Calculated properties

* Cr3Fe4 (100) surface in C2/m, 12.4 Å film: PBEsol (remark: doubtful) magnetic moment 1.35 Bohr magnetons per atom
* Bi4S3Te3, iodine on the sulfur site (3-fold site) in a sheet, 1 in 6: PBE lattice parameter along the a axis 4.345 Å, lattice constant b 7.369 Å, vertical distance between the top and bottom atoms 7.689 Å, mean dopant–neighbour distance over the 3 closest atoms 3.252 Å, relative variation of the area per atom 4.255 %
* Ge (germanium) in I4_1/amd: PBE lattice parameter along the a axis 4.074 Å, lattice parameter c 5.750 Å, mass per unit volume 5.054 g/cm^3, average nearest-neighbor distance 2.493 Å, average distance from Ge to its 4 nearest neighbors 2.493 Å; vs experiment: Ge (α, Fd-3m): density 5.32 g/cm³
* PdNiGeSi in Pmm2, tin on the germanium site, 12.5% Sn: PBEsol DOS within ~0.4 eV of EF 0.286 states/eV per atom
* TiSi (titanium monosilicide) in Cmmm, (010) surface plane, 10.2 Å film: PBE (remark: doubtful: it includes the strain energy of another functional's geometry) specific surface energy 1.08 J/m2
* ScInAlGaO6 in R3: PBEsol static dielectric constant ε0 14.9
* CdAs2O6 in P-31m, (11-20) surface, 7.3 Å film: PET-MAD-S 1.6 (machine-learned potential) specific surface energy 1.20 J/m2
* Nb3Mo4 (110) surface in C2/m, 4.4 Å film: PBE (remark: doubtful: it includes the strain energy of another functional's geometry) specific surface energy 2.77 J/m2